Calculated properties

compound, space group, theory, lattice parameter along the a axis [angstrom], unit-cell edge length b [angstrom], c [angstrom], D_calc [g/cm^3], mean nearest-neighbour distance [angstrom]
MnCo2PdNi4, Pmmm, PBEsol, 3.519, 3.582, 7.086, 9.554, 2.477